At the PBE0-D3(BJ)//ωB97X-D3(BJ) level, the dissociative (e,2e) reaction of gas-phase SiClI2 leading to neutral SiI2 and the Cl⁺ ion (remark: not checked against measurements) shows a thermodynamic threshold energy at 0 K of 16.06 eV.